Computed values

| Formula | Symmetry | Theory | Remark | Net moment [μB per atom] |
|---|---|---|---|---|
| MgAl2O4 spinel | Fd-3m | HSE06 | - | 0.00 |
| CaRh6Sn4 | P-6m2 | r²SCAN+rVV10 | - | 0.00 |
| monoclinic NpCuSe$_2$ | No. 14 | r²SCAN | - | 1.00 |
| NaMg2Al6VSi6O19(BO3)3(OH)3 | Cm | r²SCAN | the magnetic order is undecided | 0.04 |
| tetragonal Al$_8$CoHf$_2$ | No. 123 | r²SCAN | - | 0.00 |
| tetragonal Sn$_2$TiO$_6$ | No. 136 | r²SCAN+U+rVV10 | - | 0.00 |
| orthorhombic Pb$_2$CaO$_3$ | No. 62 | HSE06+D3 | - | 0.00 |
| ZrO2 | P42/nmc | r²SCAN | - | 0.00 |